Within r2SCAN, Pt2MnAl in P4/mmm is found to have a density of 13.50 g/cm3, a decomposition energy (negative if stable) of 4 meV/atom, an energy of cohesion of 5.48 eV per atom and a DOS at E_F of 0.20 per eV per atom. tetragonal Ca₃MgPb₂ in I4̄2d, tetragonal was studied in r2SCAN, where its density equals 4.56 g/cm3, its decomposition energy (negative if stable) equals 77 meV/atom and its energy of cohesion equals 2.84 eV per atom. monoclinic H₂NiO₄Sn in P2₁, monoclinic was studied in LDA, where its density equals 6.08 g/cm3. tetragonal C₂NiTi₂ in I4/mmm, tetragonal was studied in r2SCAN, where its atomic volume equals 11 Å³ per atom. Within r2SCAN, jervisite (NaO₆ScSi₂) is found to have a density of 3.21 g/cm3, a decomposition energy (negative if stable) of -41 meV/atom and an energy of cohesion of 6.31 eV per atom. Within r²SCAN+U fit to orders, mean field, orthorhombic MnO in Pbca, orthorhombic (transition: Néel) is found to have a T_N^MF (total-energy mapping) of 349 K. tetragonal F₁₇K₅O₆V₁₂ in P4/mmm, tetragonal was studied in r²SCAN+U, where its atomic volume equals 13 Å³ per atom. Within r2SCAN, Sr2HoOsO6 in I4/m (remark: 4f moments left out) is found to have a net magnetization of 0.0 μB per atom.